DFT results

NaInSiF6 (space group P312) by hybrid DFT (HSE06) => theoretical minimum direct band gap 5.465 eV
Sr2AgO2I (space group R-3m), on the lattice of Sr2AgO2Br by DFT (r2SCAN) (remark: without LO-TO splitting) => maximum zone-center phonon frequency (no LO-TO splitting) 568 cm-1
double perovskite Ba2YSbO6 (space group Fm-3m) by DFT (LDA) => enthalpy of formation -3.07 eV/atom
Y2NiPtC (space group P4/mmm) by DFT (PBEsol) => atomic volume 17.2 Å³/atom
Ga2SeS4 (space group C2/m) by MACE-MPA-0+D3(BJ) (machine-learned potential) (remark: doubtful: the cell and its end members may not have kept one structure) => formation energy referenced to the C2/m phases of Ga2Se5 and Ga2S5 -59.20 meV per atom
MgCdSeS (space group P1) by HISS => atomic volume 24.8 Å³/atom
CaZn2GaAl (space group I-4m2) by DFT (r2SCAN) => c-axis resistivity scaling figure of merit (ρ0λ) 12.96 10⁻¹⁶ Ω m²
HfTaAlC (space group P-6m2) by WC (remark: doubtful: it includes the strain energy of another functional's geometry) => enthalpy of formation -0.67 eV/atom
SrCdO2 (space group P4/mmm) by hybrid DFT (HSE06) => theoretical minimum direct band gap 1.856 eV
A15 V3Au (space group Pm-3n), on the lattice of V3Ga by DFT (r2SCAN) => electronic DOS in a window of about ±0.2 eV centered on the Fermi energy 0.914 states/eV per atom, spin polarization near the Fermi level 24.87 %, maximum local spin moment 0.517 μ_B
SrLaAg2Sn2 (space group P-3m1) by optB86b-vdW => enthalpy of formation -0.61 eV/atom
MgNbPt2 (space group P4/mmm) by DFT (r2SCAN) => electronic DOS in a window of about ±0.2 eV centered on the Fermi energy 0.359 states/eV per atom